Simulation summary

| Crystal | Case | Method | Remark | Integrated spin density in charge state +1 [Bohr magnetons] | d(C–C), shortest bond of the C atom, q = +1 [Å] | q_IAO(C), charge state +1 [e] | Largest Hirshfeld atomic magnetic moment, on C, in charge state +1 [Bohr magnetons] |
|---|---|---|---|---|---|---|---|
| near-interface carbon interstitial in SiO2/4H-SiC(11-20) | 6.3 Å into the 4H-SiC from interface 2, bonded to 1 C + 2 Si at charge +2, bonded to 1 C + 3 Si at charge -2 | hybrid DFT (HSE06) | one site in one model | 1 | 1.307 | -0.49 | 0.31 |